clean Si(001)-(2×1), reaction Si2H6(g) → Si2H5* + H* (dissociative adsorption) at facing atoms of two dimer rows (bare Si and bare Si), periodic surface cell, 2.36 nm² by transition-state theory on RPBE//r2SCAN+rVV10 (remark: r2SCAN+rVV10 missed its lab check on barriers; a state with two lone dangling bonds may have a lower, spin-polarized form; the saddle may be that of another motion) -> log10 of the gas-surface reaction rate in s⁻¹ per free site at a reactant gas pressure of 1 Torr and 600 °C -0.4, log10 of the gas-surface reaction rate in s⁻¹ per free site at a reactant gas pressure of 1 Torr and 800 °C 0.0, log10 of the gas-surface reaction rate in s⁻¹ per free site at a reactant gas pressure of 1 Torr and 1000 °C 0.4